Q: What does DD-PBE0 on HSE06 geometries give for interstitial H next to interstitial O in HfZrO4 [Pc] (polar orthorhombic phase, Hf and Zr in alternate (001) planes, charge 0, spin 1/2, about C1 symmetry, nucleus: Zr with 8 O at 2.08 to 2.25 Å, 2.23 Å from the atom with the most spin) (remark: this charge is never the stable one; the isotropic part is numerically unsure by about 3 MHz; the isotropic part lacks core polarization)?
A: The isotropic ⁹¹Zr hyperfine coupling a is 11.8 MHz.

Task: estimate the PBEsol on HSE06 geometries result for the point defect Cl_O in monoclinic zirconium(IV) oxide [P21/c, #14] (charge +2, spin 1/2, on the O site with 3 Zr at a mean 2.09 Å, about C1 symmetry, nucleus: Zr with 6 O at 2.02 to 2.33 Å and 1 Cl at 2.45 Å, 2.33 Å from the atom with the most spin) (remark: this charge is never the stable one; the isotropic part is numerically unsure by about 3 MHz; the isotropic part lacks core polarization).
Answer: isotropic ⁹¹Zr hyperfine coupling a 5.18 MHz